At the r2SCAN+rVV10 level, a (001) slab of triclinic V₄Li₃O₁₂ (#2) (remark: a learned potential puts a cut that couldn't be used 0.11 J/m² lower) shows a semi-local DFT ionization potential (IP) of 5.32 eV and an electron affinity (semilocal DFT) of 4.05 eV.

At the r2SCAN+rVV10 level, the (001) surface of CuHfF7 (P21) shows a semi-local DFT ionization potential (IP) of 11.32 eV and an electron affinity (semilocal DFT) of 9.50 eV.

According to r2SCAN+rVV10, a (001) slab of monoclinic InAg₃F₆ (#14) (atoms: as cut) has a semi-local DFT ionization potential (IP) of 5.60 eV and an electron affinity (semilocal DFT) of 4.39 eV.

According to r2SCAN+rVV10, a (001) slab of tetragonal MgRbAs (#129) has a semi-local DFT ionization potential (IP) of 1.81 eV and an electron affinity (semilocal DFT) of 0.16 eV.

According to r2SCAN+rVV10, a (211) slab of cubic Al₆Ba₄O₁₂Te (#217) (remark: from the mean of two faces 0.5 eV apart) has a semi-local DFT ionization potential (IP) of 4.93 eV and an electron affinity (semilocal DFT) of 1.76 eV.

According to r²SCAN, the (010) surface of Bi2Al4O9 (Pbam) has a semi-local DFT ionization potential (IP) of 5.84 eV and an electron affinity (semilocal DFT) of 2.53 eV.

According to r2SCAN+rVV10, a (201) slab of monoclinic Cs₂SiTe₃ (#12) (remark: about 0.7 eV more on a face of like energy) has a semi-local DFT ionization potential (IP) of 3.64 eV and an electron affinity (semilocal DFT) of 2.24 eV.

According to r²SCAN, a (111) slab of tetragonal Mg₂Rb₆O₅ (#136) (remark: a learned potential puts a cut that couldn't be used 0.06 J/m² lower) has a semi-local DFT ionization potential (IP) of 2.61 eV and an electron affinity (semilocal DFT) of 0.60 eV.